Calculated properties

r2SCAN gives In2Mo15Se19 (indium molybdenum selenide) in R-3c, rhombohedral a resistivity times mean free path along worst axis of 418 ×10⁻¹⁶ Ω m².
r2SCAN predicts that NbCo2Rh intermetallic in P4/mmm, tetragonal has a quadrupole coupling size (Co) of 43.6 MHz, a highest NQR line (Co) of 9.14 MHz, a field gradient Vzz (Rh) of -6.77 ×10²¹ V/m² and a field gradient's asymmetry (Rh) of 0.00.
r2SCAN gives zinc hexafluorotitanate in R-3, rhombohedral an electron density of states mass of 30 m_e, an effective density of conduction states at 300 K of 4.1e+21 per cm³, a distance to the next conduction band of 0.01 eV, a hole mass of 3.1 m_e, a hole density of states mass of 9.7 m_e and an effective density of valence states at 300 K of 7.6e+20 per cm³.
r2SCAN predicts that Ti3FeIr2Ga2Al in Amm2, orthorhombic has an elastic constant (C11) of 273 GPa, an elastic constant (C12) of 99.1 GPa, an elastic constant (C13) of 107 GPa, an elastic constant (C22) of 313 GPa, an elastic constant (C23) of 143 GPa and an elastic constant (C33) of 315 GPa.
r2SCAN gives TiTaAu intermetallic in P4/nmm, tetragonal a states at Fermi level with spin-orbit coupling of 0.86 per eV per atom.
r2SCAN+rVV10 gives Bi2Sb2Te3 in R-3m, rhombohedral a plasmonic quality −ε1/ε2 at 633 nm of 0.39, a sunlight absorbed by an opaque piece of 31 %, a daylight through a 10 nm film of 10 %, a width of hyperbolic range of 0.00 eV and a mean interband ε2 from 800 to 2500 nm of 50.
r2SCAN gives LaAu5S4 in P-1 a distance to the next valence band of 0.62 eV.
r2SCAN predicts that Y3IrGa3Si2 (yttrium iridium gallium silicide) in P-62m, hexagonal has a colour CIELAB (L*) of 75, a colour CIELAB (a*) of 5, a colour CIELAB (b*) of -3 and a colour CIELAB (C*) of 5.